First-principles data

At the DFT (PBE) level, the barium lead molybdenum oxide Ba2PbMoO6 [P4/mmm] shows a net magnetic moment μ of 0.1 μB per atom. According to DFT (PBE), CaMgAsBr [Pmm2] (remark: doubtful) has a hole effective mass mh* harmonically averaged over directions of 1.839 m_0. According to MACE-MPA-0 (machine-learned potential), MgZnSSe [P3m1] (-2% biaxial strain in the (0001) plane) has a strain energy of 6.313 meV/atom and a ⟨σ∥⟩ (tension positive) of -2.202 GPa. According to mBJ, K2CaC2O6 [R-3m] (+3% biaxial strain in the (0001) plane, other dimensions held) (remark: doubtful) has a CBM effective mass of 1.50 m_0. At the DFT (PBEsol) level, TaNbCN [P31m] shows a density of states within about 0.4 eV of the Fermi energy of 0.505 states/eV per atom. According to DFT-LDA, CrHfCN [P4/mmm] has a net magnetic moment μ of 0.5 μB per atom. According to DFT (PBEsol), Ni4Cu5Sn3 intermetallic [P3m1] has a calculated band gap of 0.0 eV. At the HSE06 hybrid DFT level, zincblende cadmium selenide [F-43m] (at 8 GPa) shows a calculated smallest direct gap of 1.526 eV. In the lab, CdSe (sphalerite, F-43m) at ambient pressure shows a band gap of 1.7 eV (300 K, direct).